formula  space group  theory  remark  result
SiGe₇  P3m1, #156  PBE  -  mean atomic volume 23.4 Å³ per atom
Mo₃NbS₇Se  P3m1, #156  GFN1-xTB (tight binding)  doubtful: it relaxed to a cell whose proportions differ from the given one's by over 8%  electronic DOS in a window of about ±0.4 eV centered on the Fermi energy 0.259 states/eV per atom